DFT results

1. amorphous SiO2 with 4.1 OH per nm², reaction O-[C10H23Si]* + Hf(NMe2)4 → O-Hf(NMe2)3* + [C10H23Si]NMe2 (Hf(NMe2)4 = tetrakis(dimethylamido)hafnium) at a full inhibitor layer of (dimethylamino)dimethyl(octyl)silane (bound by SiMe2(nOct)(NMe2) + H* → SiC10H23* + C2H7N; 2.8 per nm²), 1.45 nm² cell, gas at 10 Pa: transition-state theory on r²SCAN+rVV10 (remark: not checked against measurements; one patch of a glass that a learned potential made; the slab has a lower form; with estimated vibrations) log10 of the net rate per site in s⁻¹, ignoring competing reactions (150 °C) -28.4, log10 of the net rate per site in s⁻¹, ignoring competing reactions (250 °C) -24.0, log10 of the net rate per site in s⁻¹, ignoring competing reactions (350 °C) -21.0
2. bare W(110), reaction WOCl4 → WOCl3* + Cl* at a full inhibitor layer of butanethiol (bound by BuSH → C4H9S* + ½ H2; 6.1 per nm²), less one molecule per cell,, 1.48 nm² cell, gas at 10 Pa: transition-state theory on rev-vdW-DF2//r²SCAN+rVV10 (remark: not checked against measurements; a lower path may exist; from a constrained structure, not a true saddle; its electronic state is in doubt; the adsorbed precursor is ionized, so this holds only at about one per cell; the inhibitors move aside, over an unknown barrier; the product can fall back, so it assumes a further step that takes 1 s; the rate leaves out the wait in a deeper state, so may be far too fast; the reference layer relaxed to a lower form; the top may be a constrained point on the way into the layer; with estimated vibrations) log10 of the net rate per site in s⁻¹, ignoring competing reactions (250 °C) 2.2, log10 of the net rate per site in s⁻¹, ignoring competing reactions (400 °C) -1.1, log10 of the net rate per site in s⁻¹, ignoring competing reactions (550 °C) -3.5
3. hydroxylated monoclinic HfO2(-111) surface with 2.3 terminal and 2.3 bridging OH groups per nm², reaction O-H* + HfCl4 → O-HfCl3* + HCl at a full inhibitor layer of (dimethylamino)trimethylsilane (bound by SiMe3(NMe2) + H* → SiC3H9* + C2H7N; 3.1 per nm²), less one molecule per cell,, in-plane cell area 1.31 nm², pressure of the gas 10 Pa: transition-state theory on rev-vdW-DF2//r²SCAN+rVV10 (remark: not checked against measurements; from a constrained structure, not a true saddle; the reference layer relaxed to a lower form; with estimated vibrations) log10 of the net rate per site in s⁻¹, ignoring competing reactions (150 °C) -2.0, log10 of the net rate per site in s⁻¹, ignoring competing reactions (250 °C) 1.0, log10 of the net rate per site in s⁻¹, ignoring competing reactions (350 °C) 2.9
4. bare ruthenium(0001), reaction [C2H3O2]* + Ru(cymene)(chd) → [C2H3O2]Ru(cymene)* + chd (Ru(cymene)(chd) = (1,3-cyclohexadiene)(p-cymene)ruthenium) at a full inhibitor layer of acetic acid (bound by AcOH → C2H3O2* + ½ H2; 7.6 per nm²), less one molecule per cell,, in-plane cell area 1.57 nm², pressure of the gas 10 Pa: transition-state theory on rev-vdW-DF2//r²SCAN+rVV10 (remark: not checked against measurements; a spectator ligand has slipped on or left its metal; an unconfirmed saddle; with estimated vibrations) log10 of the net rate per site in s⁻¹, ignoring competing reactions (150 °C) -29.2, log10 of the net rate per site in s⁻¹, ignoring competing reactions (250 °C) -23.8, log10 of the net rate per site in s⁻¹, ignoring competing reactions (350 °C) -20.3
5. bare Cu(111), reaction Mo(PhEt)2 → MoC8H10* + C8H10* (Mo(PhEt)2 = bis(ethylbenzene)molybdenum), 1.48 nm² cell, gas at 10 Pa: transition-state theory on r²SCAN+rVV10 (remark: this method missed its lab check on sticking probabilities; a by-product's leaving isn't counted; a structure isn't fully relaxed; crowded by its periodic images; the adsorbed molecule is an ion; the path was followed in a higher electronic state; the product can fall back, so it assumes a further step that takes 1 s; the saddle may be that of another motion; with estimated vibrations) log10 of the net rate per site in s⁻¹, ignoring competing reactions (150 °C) -3.8, log10 of the net rate per site in s⁻¹, ignoring competing reactions (250 °C) -0.6, log10 of the net rate per site in s⁻¹, ignoring competing reactions (350 °C) -0.1, log10 of the net rate per site in s⁻¹, ignoring competing reactions (450 °C) -1.6
6. clean (100)-oriented TiN surface, reaction SiH3(NSi2H6) → SiH2(NSi2H6)* + H* at a full inhibitor layer of aniline (bound by aniline → C6H6N* + ½ H2; 4.5 per nm²), in-plane cell area 1.78 nm², pressure of the gas 10 Pa: transition-state theory on r²SCAN+rVV10 (remark: not checked against measurements; assumes that the H is carried off; its electronic state is in doubt; with estimated vibrations) log10 of the net rate per site in s⁻¹, ignoring competing reactions (150 °C) -18.6, log10 of the net rate per site in s⁻¹, ignoring competing reactions (250 °C) -16.0, log10 of the net rate per site in s⁻¹, ignoring competing reactions (350 °C) -14.0
7. amorphous Si3N4 with 4.3 NH2 and 4.3 NH per nm², reaction [C8H17O3P]H* + Ru(EtCp)2 → [C8H17O3P]Ru(EtCp)* + EtCpH (Ru(EtCp)2 = bis(ethylcyclopentadienyl)ruthenium) at a full inhibitor layer of octylphosphonic acid (bound by OctPO3H2 + NH2* → PC8H18O3* + NH3; 4.3 per nm²), 1.16 nm² cell, gas at 10 Pa: transition-state theory on HSE06-D3(BJ)//r²SCAN+rVV10 (remark: not checked against measurements; from a constrained structure, not a true saddle; its edge-sharing tetrahedra may be unusually reactive; one patch of a glass that a learned potential made; the final products' energy is unknown; the slab has a lower form; with estimated vibrations) log10 of the net rate per site in s⁻¹, ignoring competing reactions (150 °C) -89.9, log10 of the net rate per site in s⁻¹, ignoring competing reactions (250 °C) -73.0, log10 of the net rate per site in s⁻¹, ignoring competing reactions (350 °C) -61.5